Computed values

HSE06 run on MgCd4S3Se2 (R3m) finished: computed min. direct gap = 1.740 eV, hole eff. mass (directional harmonic avg.) = 0.412 mₑ
HSE06 run on Ir3RuO8 (Immm) finished: average volume per atom = 10 Å^3/atom